First-principles data

When SrGa (P-1) is calculated with r2SCAN, the elastic constant C11 is 58.1 GPa, the elastic constant C12 is 18.7 GPa, the elastic constant C13 is 14.9 GPa, the elastic constant C22 is 56.1 GPa, the elastic constant C23 is 25.0 GPa and the elastic constant C33 is 68.5 GPa.